DFT results

At the r2SCAN+rVV10 level, the reaction Hf(NMe2)4 → C8H23HfN4* + H* (by C-H scission; Hf(NMe2)4 = tetrakis(dimethylamido)hafnium) at a full inhibitor layer of hexafluoroacetylacetone (enol) (bound by Hhfac → C5HO2F6* + ½ H2; 2.0 per nm²) on W (110), bare (1.48 nm² supercell) (remark: the inhibitors move aside, over an unknown barrier) shows a net Bader charge of the reacting W atom at the TS of 0.17 e, a net Bader charge of the reacting C atom at the TS of 0.55 e and a net Bader charge of the reacting H atom at the TS of -0.25 e.